TASK run on interstitial hydrogen near the interface between amorphous HfO2 and monolayer WSe2, on the a-HfO2 side, 6.7 Å from interface 2, bonds: 1 O at charge +1, 2 Hf at charge -1 (remark: one site in one model; the same calculation in HSE06 missed its lab check) finished: transition level above valence band of monolayer WSe2 (+1/-1) = 1.22 eV